Simulation summary

MACE-MPA-0 (machine-learned potential) gives NaK2As (F-43m, cubic) a compression modulus of 21 GPa.